First-principles data

B27 titanium monosilicide, uniaxial [100] strain of +3% by PBEsol => distance from silicon to the furthest atom in its first coordination sphere 2.783 Å, mean strain normal to the load axis -0.789 %
HfZrTi₂Si₄ [No. 6], uniaxial [010] strain of +1.5% by PBEsol => distance from silicon to the furthest atom in its first coordination sphere 2.837 Å, mean strain normal to the load axis -0.422 %
RuNiSi₂ [No. 4], uniaxial [001] strain of -0.8% by PBEsol => distance from silicon to the furthest atom in its first coordination sphere 2.910 Å, mean strain normal to the load axis 0.261 %
ordered Ge₀.₈₇₅Si₀.₁₂₅ [No. 25], (100) biaxial strain, ε = +1.5% by PBEsol => distance from silicon to the furthest atom in its first coordination sphere 2.438 Å, strain component in the direction normal to (100) -0.638 %
Si₂CGe [No. 8], (001) biaxial strain, ε = -1.5% by rVV10 => distance from silicon to the furthest atom in its first coordination sphere 2.507 Å, strain component in the direction normal to (001) 3.692 %
MnP-type NiSi [Pnma], at 6 GPa by r2SCAN => distance from silicon to the furthest atom in its first coordination sphere 2.619 Å, relative volume variation -3.131 %
SnSi5C6 [Cm], +1.2% biaxial strain in the (001) plane by PBEsol => distance from silicon to the furthest atom in its first coordination sphere 1.976 Å, strain component in the direction normal to (001) -0.830 %
TiNiGeSi [No. 6], uniaxial [100] strain of +3% by PBEsol => distance from silicon to the furthest atom in its first coordination sphere 2.863 Å, mean strain normal to the load axis -1.070 %
SnGe₇Si₄ [No. 8], (010) biaxial strain, ε = -2.25% by PBE => distance from silicon to the furthest atom in its first coordination sphere 2.535 Å, strain component in the direction normal to (010) 1.150 %
ordered Ge₁.₅Si₁.₅N₄ [No. 6], uniaxial [100] strain of +0.5% by PBE => distance from silicon to the furthest atom in its first coordination sphere 1.794 Å, mean strain normal to the load axis -0.138 %
clinopyroxene CaFeSi₂O₆, uniaxial [001] strain of -0.75% by r2SCAN => distance from silicon to the furthest atom in its first coordination sphere 1.683 Å, mean strain normal to the load axis 0.299 %
SnSiGe₈C₂ [No. 8], (010) biaxial strain, ε = +0.8% by PBEsol => distance from silicon to the furthest atom in its first coordination sphere 1.896 Å, strain component in the direction normal to (010) -0.455 %
Sn₂GeSiO₈ [No. 6], (001) biaxial strain, ε = -3% by PBEsol => distance from silicon to the furthest atom in its first coordination sphere 1.862 Å, strain component in the direction normal to (001) 3.419 %
SiGe [Amm2], +1.2% biaxial strain in the (100) plane by PBE => distance from silicon to the furthest atom in its first coordination sphere 2.467 Å, strain component in the direction normal to (100) -0.498 %
SnSiO4 [P2], -4.5% uniaxial strain along [010] by PBEsol => distance from silicon to the furthest atom in its first coordination sphere 1.648 Å, mean strain normal to the load axis 0.917 %
ordered Sn₀.₀₆₂₅Si₀.₄₃₇₅Ge₀.₅ [No. 6], (100) biaxial strain, ε = +2% by PBEsol => distance from silicon to the furthest atom in its first coordination sphere 2.478 Å, strain component in the direction normal to (100) -1.255 %
TiSiN2O [P21], +4.5% biaxial strain in the (001) plane by r2SCAN => distance from silicon to the furthest atom in its first coordination sphere 1.766 Å, strain component in the direction normal to (001) -4.520 %
MgSnSiO5 [Amm2] by r2SCAN => distance from silicon to the furthest atom in its first coordination sphere 1.903 Å
orthorhombic tridymite (silicon dioxide) [No. 20], uniaxial [001] strain of -1% by PBE => distance from silicon to the furthest atom in its first coordination sphere 1.625 Å
ordered Sn₀.₁₂₅Si₀.₃₇₅Ge₀.₅ [No. 8], (001) biaxial strain, ε = +1.6% by PBE => distance from silicon to the furthest atom in its first coordination sphere 2.529 Å, strain component in the direction normal to (001) -0.678 %
TiPdSi₂ [No. 26], (010) biaxial strain, ε = -1% by PBE => distance from silicon to the furthest atom in its first coordination sphere 2.963 Å, strain component in the direction normal to (010) 1.417 %
TiVSi₄ [No. 38] by PBEsol => distance from silicon to the furthest atom in its first coordination sphere 3.092 Å
WGeSi [No. 8], uniaxial [010] strain of -3% by r2SCAN => distance from silicon to the furthest atom in its first coordination sphere 2.744 Å, mean strain normal to the load axis 0.650 %
ordered W₀.₂₅Mo₀.₇₅Si₂ [No. 12], (001) biaxial strain, ε = -0.8% by r2SCAN => distance from silicon to the furthest atom in its first coordination sphere 2.627 Å, strain component in the direction normal to (001) 0.356 %
GeSi₂O₆ [No. 21], (001) biaxial strain, ε = +1.2% by PBEsol => distance from silicon to the furthest atom in its first coordination sphere 1.622 Å, strain component in the direction normal to (001) -1.519 %
beta-lutetium pyrosilicate, (010) biaxial strain, ε = -1% by PBEsol => distance from silicon to the furthest atom in its first coordination sphere 1.641 Å, strain component in the direction normal to (010) 1.100 %
GeSi₂ [No. 15], (001) biaxial strain, ε = -3.6% by PBE => distance from silicon to the furthest atom in its first coordination sphere 2.422 Å, strain component in the direction normal to (001) 1.260 %
TaSiC₂ [No. 6], (001) biaxial strain, ε = +1% by LDA => distance from silicon to the furthest atom in its first coordination sphere 1.991 Å, strain component in the direction normal to (001) -0.821 %
ordered Hf₀.₁₂₅Ti₀.₈₇₅Si [No. 6], uniaxial [100] strain of -1.6% by r2SCAN => distance from silicon to the furthest atom in its first coordination sphere 2.823 Å, mean strain normal to the load axis 0.380 %
PtPdSi2 [Pmc21] by PBE => distance from silicon to the furthest atom in its first coordination sphere 2.849 Å
CrB-type calcium monosilicide [No. 63] by PBEsol => distance from silicon to the furthest atom in its first coordination sphere 2.431 Å
PtPdGeSi [Pm], -3% uniaxial strain along [100] by PBEsol => distance from silicon to the furthest atom in its first coordination sphere 2.874 Å, mean strain normal to the load axis 1.098 %